First-principles data

1. CsRbFe4As4 (space group Cmmm): PBEsol density of states at the Fermi level 0.907 states/eV per atom, near-E_F spin polarization -70.41 %, maximum site-projected spin moment 0.904 μ_B
2. LaYPt4Ga4 (space group P4mm), (001) plane strained biaxially by +2%, remaining dimensions unchanged: PBEsol (remark: doubtful) density of states at the Fermi level 0.696 states/eV per atom